PBE gives GeLaLiP2 [Pmmm] a density of states within about 0.2 eV of the Fermi level of 0.304 states/eV per atom.

optB88-vdW predicts that Ba2TiVS6 [P-3m1] (+2.25% biaxial strain in the (0001) plane) (remark: doubtful) has a density of states within about 0.2 eV of the Fermi level of 0.294 states/eV per atom.

r2SCAN predicts that CHf2N [R-3m] (+3% equibiaxial strain in (11-20), other strain components zero) has a density of states within about 0.2 eV of the Fermi level of 0.227 states/eV per atom, a mean Fermi velocity of 8.967 10⁵ m/s, an energy relative to the unstrained cell of 41.31 meV/atom and a mean in-plane stress, positive in tension of 17.40 GPa.

rev-vdW-DF2 gives Ge2Sc2Te5 [R3m] (at 1.5 GPa) a density of states within about 0.2 eV of the Fermi level of 0.210 states/eV per atom.

revTPSS predicts that PPbSbZn2 [P4mm] (at p = 3 GPa) has a density of states within about 0.2 eV of the Fermi level of 0.408 states/eV per atom.

revTPSS predicts that AlCuPt2 [P4/mmm] (+3% strain applied along the [110] axis) has a density of states within about 0.2 eV of the Fermi level of 0.173 states/eV per atom and a mean Fermi velocity of 6.486 10⁵ m/s.

r2SCAN predicts that metallic rhodium (Rh) [Fm-3m] has a density of states within about 0.2 eV of the Fermi level of 1.205 states/eV per atom and a mean Fermi velocity of 6.539 10⁵ m/s.

PBEsol gives AlCuTi2 [Cmmm] (at p = 6 GPa) a density of states within about 0.2 eV of the Fermi level of 1.000 states/eV per atom and a mean Fermi velocity of 3.116 10⁵ m/s.

PBEsol predicts that As2NaSn2 [R-3m] has a density of states within about 0.2 eV of the Fermi level of 0.324 states/eV per atom.

PBEsol predicts that Ti3Mo3Al4 [Amm2] (+2.25% shear strain between [001] and [100]) has a density of states within about 0.2 eV of the Fermi level of 0.434 states/eV per atom, an energy relative to the unstrained cell of 3.039 meV/atom and a shear stress of 2.806 GPa.

PBEsol+SOC gives Sn3C3Si2 [P3m1] a density of states within about 0.2 eV of the Fermi level of 0.216 states/eV per atom.

PBE predicts that Nb3W2Mo [P3m1] has a density of states within about 0.2 eV of the Fermi level of 0.649 states/eV per atom.

PBE gives W4BO [I-4m2] a density of states within about 0.2 eV of the Fermi level of 0.434 states/eV per atom.

LDA gives Ga2PSb [R3m] ((0001)-plane biaxial strain: -1%) a density of states within about 0.2 eV of the Fermi level of 0.041 states/eV per atom, an energy relative to the unstrained cell of 2.250 meV/atom and a mean in-plane stress, positive in tension of -1.564 GPa.

AM05 predicts that CsCl-type CoGa (-2.4% strain applied along the [110] axis) has a density of states within about 0.2 eV of the Fermi level of 0.559 states/eV per atom, a mean Fermi velocity of 3.075 10⁵ m/s, an energy relative to the unstrained cell of 2.332 meV/atom and a uniaxial stress, positive in tension of -3.270 GPa.

PBE gives N5Ti3Zr2 [I4/mmm] (+1.5% equibiaxial strain in (001), other strain components zero) a density of states within about 0.2 eV of the Fermi level of 0.457 states/eV per atom, an energy relative to the unstrained cell of 9.586 meV/atom and a mean in-plane stress, positive in tension of 8.876 GPa.

RPBE predicts that FeMnPt2 [I-4m2] (-1.5% strain applied along the [001] axis) has a density of states within about 0.2 eV of the Fermi level of 0.654 states/eV per atom, a mean Fermi velocity of 3.344 10⁵ m/s, a spin polarisation near the Fermi level of 51.77 % and a largest spin moment on one atom of 3.542 μB.

PBE predicts that Co3PtS2Si [R-3m] has a density of states within about 0.2 eV of the Fermi level of 0.727 states/eV per atom, a spin polarisation near the Fermi level of 6.03 % and a largest spin moment on one atom of 0.686 μB.

r2SCAN+rVV10 gives ZrTe2 [P-3m1] (-1% biaxial strain in the (0001) plane) a density of states within about 0.2 eV of the Fermi level of 0.301 states/eV per atom and a mean Fermi velocity of 5.583 10⁵ m/s.

LDA gives Ag5NiSn2 [Pmm2] (at 6 GPa) a density of states within about 0.2 eV of the Fermi level of 0.323 states/eV per atom.

PBEsol gives HfTiGe2 [Pmma] (+2% biaxial strain in the (001) plane) a density of states within about 0.2 eV of the Fermi level of 0.494 states/eV per atom, an energy relative to the unstrained cell of 8.289 meV/atom and a mean in-plane stress, positive in tension of 3.836 GPa.

rVV10 predicts that YGa3 [P63/mmc] (remark: doubtful) has a density of states within about 0.2 eV of the Fermi level of 0.252 states/eV per atom.

PBE predicts that Pb2BiVO6 [P4/mmm] (remark: not the ground state) has a density of states within about 0.2 eV of the Fermi level of 0.189 states/eV per atom, a spin polarisation near the Fermi level of 66.34 % and a largest spin moment on one atom of 0.842 μB.

revTPSS predicts that Al2Cu [P-3m1] (+3% biaxial strain in the (11-20) plane) has a density of states within about 0.2 eV of the Fermi level of 0.254 states/eV per atom and a mean Fermi velocity of 10.26 10⁵ m/s.